{"formula": "4H-SiC", "sg": "P63mc", "case": "As on Si's site next to a vacancy of Si, 4H polytype, charge -2, spin 1/2, on the quasi-cubic site of Si and the quasi-cubic site of Si, about C1 symmetry, nucleus: Si with 4 C at 1.84 to 1.90 Å, 1.84 Å from the atom with the most spin", "xc": "PBEsol on HSE06 geometries", "Voronoi spin population of the atom [electrons]": 0.016}